| Crystal | Symmetry | Case | Theory | Remark | Result |
|---|---|---|---|---|---|
| α-quartz silicon dioxide | - | Irᵢ, charge +1, spin 1, about C2 symmetry, nucleus: O with 2 Si at 1.62 to 1.64 Å, 2.58 Å from the atom with the most spin, mean of 2 alike | hybrid DFT (HSE06) | - | integrated p spin density inside the atomic PAW sphere 0.030 electrons |
| OsAl | Pm-3m | random substitution of aluminum by osmium, 12% of Al sites, equivalent to 6.1 per 100 total lattice sites | DFT (PBEsol) | - | typical Al–Al nearest-neighbor distance 2.94 angstrom; typical d_NN(Al→Os) 2.57 angstrom; typical Os–Os nearest-neighbor distance 2.64 angstrom |
| amorphous indium gallium zinc oxide with an atomic ratio of In:Ga:Zn = 2:2:1 | - | O atom (bonded to 2 Ga and 1 Zn; 3.20 Å from the defect) at interstitial H (charge +1; as a hydroxyl; nearest metals Ga at 2.3 Å, Ga at 2.5 Å, Zn at 2.6 Å, In at 2.7 Å and Zn at 3.2 Å) | DFT (r2SCAN) | not checked against measurements; a learned potential made the glass; without the cell's charged background, about 0.2 eV higher per unit of positive charge; with the core hole its sign may differ | O 1s binding energy shift in the initial-state approximation, relative to the O mean in the pristine film -0.33 eV; defect-induced initial-state shift in the O 1s binding energy of the same atom 0.21 eV |
| gaseous Sc(OMe)2 | - | name: dimethoxoscandium | ωB97M-V//ωB97X-D3(BJ) | - | Sc 4s component of the MO emptied upon vertical ionization 63 %; Sc 3d component of the MO emptied upon vertical ionization 23 %; residual weight of the vertically ionized orbital after projecting out the occupied free-atom shells 12 %; RMS radius of the orbital vacated by vertical ionization 1.9 angstrom |
| single Ru impurity in phosphosilicate glass at 1 P : 8 Si | - | charge state q = +2, electron chemical potential at midgap, average over the cells' most stable sites | HSE06 on r2SCAN geometries | not checked against measurements; the glass is a bond-switching model | solution energy relative to an isolated Ru atom -0.85 eV |
| amorphous Ga-Zn-O with Ga:Zn = 1:2 | - | O atom (neighbours Ga at 1.90 Å (which has 3 O), Zn at 1.97 Å (4 O), Zn at 2.02 Å (4 O), Zn at 2.05 Å (4 O); 2.77 Å from the defect) at an O vacancy (charge +1; the missing O was bonded to 1 Ga and 3 Zn; nearest metals Ga at 1.7 Å, Zn at 1.8 Å, Zn at 2.6 Å, Zn at 2.6 Å and Zn at 3.5 Å) | LAK on r2SCAN geometries | a learned potential made the glass; this form is never the stable one in HSE06 | s-projected atomic spin population (PAW sphere) 0.007 electrons; p component of the local spin magnetization in the PAW sphere 0.062 electrons |
| L12 ZrIr₃ | - | r2SCAN-relaxed structure | HSE06 + Boltzmann transport with a constant mean free path | the same calculation in r2SCAN missed its lab check | apparent carrier concentration from the magnitude of the mean Hall coefficient at 295 K 2.69 ×10²² cm⁻³; μ_H(295 K) per nm of mean free path 2.46 cm2/V·s |
| iridium monosilicide (201) surface | Pnma | outer planes as cut: Si/Ir/IrSi/IrSi at depths of 0.0/0.4/0.6/1.6 Å, axes: 5.6 × 3.3 × 6.3 Å | rev-vdW-DF2 | not checked against measurements | surface formation energy 2.63 J/m^2 |
| Mo | Im-3m | Sn on Mo's site at the top of the slip by 1/2[11-1] on (112) | PBEsol on r2SCAN geometries | not checked against measurements | segregation energy at the site closest to the fault plane (negative = bound) -0.791 eV |
| amorphous Ga-Zn oxide (Ga:Zn = 1:1) | - | O atom (neighbours Ga at 1.82 Å (which has 3 O), Zn at 1.98 Å (4 O), Zn at 2.02 Å (5 O), Zn at 2.34 Å (5 O); 3.15 Å from the defect) at an O vacancy (charge +1; the missing O was bonded to 2 Ga and 1 Zn; nearest metals Ga at 1.8 Å, Zn at 2.2 Å, Ga at 2.9 Å, Zn at 2.9 Å and Ga at 3.2 Å) | DFT (r2SCAN) | a learned potential made the glass; this form is never the stable one in HSE06 | s-projected atomic spin population (PAW sphere) 0.005 electrons; p component of the local spin magnetization in the PAW sphere 0.060 electrons |
| slab model of the orthorhombic Pca21 HfO₂ (001) surface (free-standing, 6 cation layers) | - | c as the polar axis, each termination takes up 2 NH₃ per cell of area 26 Å², terminations named for their as-cleaved polarity | r2SCAN on r2SCAN+rVV10 geometries | not checked against measurements; the film left that phase as it relaxed, and what it became depends on the search; sensitive to the arrangement of H | E_vac at the face with positive polarisation charge referenced to E_vac at the face with negative polarisation charge 0.01 eV |
| gas-phase protolysis Rh(C2H4)2(acac) + HCOOH → Rh(C2H4)2(HCOO) + Hacac | - | Hacac: acetylacetone (enol), acac: acetylacetonate | PBE0-D3(BJ)//ωB97X-D3(BJ) | the same calculation in ωB97M-V missed its lab check on transition metals' reaction enthalpies | enthalpy of reaction at 298 K 43.1 kJ/mol |
| S-substituted InP (F-43m, P-site dopant fraction 6.25%, dopant concentration 1.2×10²¹ cm⁻³) | - | ordered neutral dopants, r2SCAN+rVV10 lattice parameters of the pristine host, spin-orbit coupling neglected | LAK on r2SCAN geometries | the same calculation in HSE06 missed its lab check | computed doped-minus-undoped band gap difference using the host-like band edges -0.090 eV |
| the reaction SiClN(C(CH3)(NCH3))(CH3)* → Me-amd* + SiCl* on Ni/Si-terminated NiSi(111) | - | Me-amd: N,N'-dimethylacetamidinate | optB88-vdW//rev-vdW-DF2 | the same calculation in rev-vdW-DF2 missed its lab check; no saddle, as the path falls straight to the products | ΔE_max of the proposed path vs. adsorbed reactant 0.10 eV |
| electron-impact cracking of TaF₄(OH) gas to TaF₃(OH)⁺ + F + 2e⁻ | - | - | ωB97M-V//ωB97X-D3(BJ) | not checked against measurements | thermochemical reaction threshold ΔE(0 K) 13.00 eV |
| polar orthorhombic (Pca21) HfO2 with Ti on 12.5% of the cation sites | - | (111) film at +2% biaxial strain, one quasi-random Hf28Ti4O64 cell, single domain, axis 1 the long one and 3 along the polarization as counted from fluorite | DFT (r2SCAN) | not checked against measurements | piezoelectric strain coefficient d33,f of a clamped thin film, normal to the film plane -6.58 pm/V |
| W(C₂H₅)Cl₅/W(110) | - | - | rev-vdW-DF2 | this method missed its lab check; some starts fell apart, so it may be short-lived | formation energy taking W(s), CH₄(g), HCl(g) and H₂(g) as the reference states -2.36 eV |
| hydroxylated α-Al₂O₃(0001) termination with 15.3 μ-OH/nm² | - | S atom (in CH3O3S, which has no bond to the surface; bonded to 3 O and C; accepting an H bond from O) of reacted MeSO3H (split into CH3O3S (with no bond to the surface) and H (on O)), 0.73 nm⁻² coverage | PBEsol ΔSCF on r2SCAN+rVV10 geometries | its lab check passed, but had no case like this; other products may be lower | S 2p3/2 core-electron binding energy (CEBE) from the adsorbate-free substrate's vacuum level on a scale anchored to one measured line 172.06 eV |
| (0001) face of SiC (4H polytype) in which every outermost silicon atom carries one hydrogen atom | - | O atom (in HO2; bonded to H and O) of reacted O3 (split into OH (with H from the slab, on Si) and HO2 (with H from the slab, on Si)), 1.02 nm⁻² coverage | r2SCAN on r2SCAN+rVV10 geometries | other products may be lower | net Bader charge of the oxygen atom in the ground state -0.62 e |
| Al–ligand bond cleavage on Al-terminated Al₃Ta(110) (Al(N(CH₃)₂)I* → AlI* + N(CH₃)₂*) | - | - | RPBE//rev-vdW-DF2 | - | energy barrier for the surface reaction from the adsorbed initial state 1.08 eV |
| bare Ru(0001) | - | ordered monolayer of the phosphonic acid C8H19O3P (R-PO(OH)2 → RPO3* + H2, R = octyl), 4.54 molecules per nm², 2 per cell | r2SCAN+rVV10 on rev-vdW-DF2 geometries | not checked against measurements | average reaction energy per adsorbate (uncoated surface and gas as reference, negative = favourable) -2.75 eV; WF of the uncoated surface 5.16 eV |
| bare TiN(100) slab | - | hexafluoroacetylacetone (enol) adsorbed, surface cell area 1.16 nm², p = 10 Pa | transition-state theory on r2SCAN+rVV10 | not checked against measurements | log10 of the equilibrium fractional coverage of the molecular (non-dissociated) precursor state at 250 °C, ignoring its reactions 0.0 |
| Co4 cluster adsorbed on monolayer WS₂ | - | most favorable adsorption geometry found, cluster unreacted with the surface | r2SCAN+rVV10 | this method missed its lab check; the reference is hcp Co, though this method puts fcc lower | E/atom above the bulk metal 2.13 eV |
| clean In₂O₃(111), bixbyite (D5_3) structure | - | reaction In(CH3COO)2* + CH3COOH(g) → In(CH3COO)3* + H* (on O) at a top In atom (originally bonded to 5 O), simulation cell with a 1.78 nm² cross-section parallel to the surface | r2SCAN+rVV10 | not checked against measurements; a state may be metastable | ligand uptake energy (negative = exothermic) -1.64 eV |